Compound	Case	Method	Remark	Result
P42/mnm SnO2 with [Zr_Sn] = 1.1×10²¹ cm⁻³ (4.17% of Sn sites)	neutral dopants in a periodic supercell, undoped r2SCAN lattice parameters, without SOC	r²SCAN	not checked against measurements	shift of the valence band edge on doping (aligned at the host's cores) -0.004 eV; spectral weight kept by the valence band edge 100 %; share of the valence band edge on Zr 0.0 %; shift of the conduction band edge on doping (aligned at the host's cores) 0.185 eV; spectral weight kept by the conduction band edge 93 %; share of the conduction band edge on Zr 0.6 %
heavily germanium-doped 3C-SiC (F-43m, doping concentration 3.0×10²¹ cm⁻³, 6.25% Si-site substitution)	neutral dopants in a periodic supercell, undoped r2SCAN lattice parameters, without SOC	r²SCAN	not checked against measurements	shift of the valence band edge on doping (aligned at the host's cores) 0.015 eV; spectral weight kept by the valence band edge 98 %; share of the valence band edge on Ge 2.4 %; shift of the conduction band edge on doping (aligned at the host's cores) 0.041 eV; spectral weight kept by the conduction band edge 98 %; share of the conduction band edge on Ge 4.8 %
Al-doped SiGe (F-43m, 7.3×10²⁰ cm⁻³, 3.12% of Ge sites substituted)	ordered alloy, periodically repeated neutral dopants, lattice constants fixed at the undoped r2SCAN values, no SOC	LAK on r2SCAN geometries	not checked against measurements	shift of the valence band edge on doping (aligned at the host's cores) 0.102 eV; spectral weight kept by the valence band edge 97 %; share of the valence band edge on Al 2.2 %; shift of the conduction band edge on doping (aligned at the host's cores) 0.051 eV; spectral weight kept by the conduction band edge 99 %; share of the conduction band edge on Al 0.7 %